{"formula": "RhSbSe4", "sg": "C2/m", "xc": "r2SCAN+rVV10", "valence band DOS mass [m_0]": 0.97, "300 K effective density of valence-band states NV [per cm³]": 2.4e+19, "splitting of the top two valence bands [eV]": 0.50}
{"formula": "SiPBr", "sg": "Pmn21", "xc": "r2SCAN+rVV10", "valence band DOS mass [m_0]": 2.3, "300 K effective density of valence-band states NV [per cm³]": 8.6e+19, "splitting of the top two valence bands [eV]": 0.00}
{"formula": "monoclinic GeP", "sg": "C2/m", "xc": "r2SCAN+rVV10", "valence band DOS mass [m_0]": 0.91, "300 K effective density of valence-band states NV [per cm³]": 2.2e+19, "splitting of the top two valence bands [eV]": 0.40}
{"formula": "uranyl tellurite", "sg": "Pbcm", "xc": "r2SCAN+rVV10", "valence band DOS mass [m_0]": 2.1, "300 K effective density of valence-band states NV [per cm³]": 7.8e+19, "splitting of the top two valence bands [eV]": 0.07}